Calculated properties

2H-tin disulfide, 2D sheet, 2-layer slab by r2SCAN+rVV10 -> electron affinity χ 5.2 eV [experiment: SnS2 (P-3m1): electron affinity 4.16 eV (single crystal, 300 K, slight surface contamination, possible band bending, XPS and IPES)]
BiSbSeTe2 in R3m, sheet, 1 layer by revPBE+D3(BJ) (remark: doubtful) -> valence band maximum below the vacuum level 5.1 eV